Computed values

PBEsol on HSE06 geometries gives an In vacancy with added 2 H (charge -1; 2.0 Å into the amorphous In3GaZn2O8 from the interface; nearest its centre are H at 1.2 Å, H at 1.3 Å and O at 1.9 Å) in a stack of amorphous In₃GaZn₂O₈ with an amorphous Al₂O₃ overlayer (remark: atoms' shifts narrowly missed their lab check; one small model of the interface) an initial-state contribution to the defect-induced O 1s binding-energy shift of an atom 1.9 Å from the defect's center of 0.43 eV, an initial-state contribution to the defect-induced O 1s binding-energy shift of an atom 2.0 Å from the defect's center of 0.13 eV, an initial-state contribution to the defect-induced O 1s binding-energy shift of an atom 2.3 Å from the defect's center of -0.81 eV, an initial-state contribution to the defect-induced O 1s binding-energy shift of an atom 2.4 Å from the defect's center of -0.90 eV, an initial-state contribution to the defect-induced O 1s binding-energy shift of an atom 2.7 Å from the defect's center of -0.90 eV and an initial-state contribution to the defect-induced Zn 2p binding-energy shift of an atom 3.0 Å from the defect's center of -0.43 eV.